Task: estimate the TM result for Sn₂CuAu₂Ni in Immm.
Answer: mean density of states in a window of roughly ±0.2 eV centred on E_F 0.418 states/eV per atom

Task: estimate the B1WC result for Ga₂In₃P₄As in I-4m2 (pressurized to 1.5 GPa).
Answer: calculated lowest direct bandgap 1.494 eV